First-principles data

- CsTlSnCl6 in #216: r2SCAN meta-GGA (remark: doubtful: it includes the strain energy of another functional's geometry) energy of mixing from Tl2SnCl6 and Cs2SnCl6 in the Fm-3m structure 6.024 meV/atom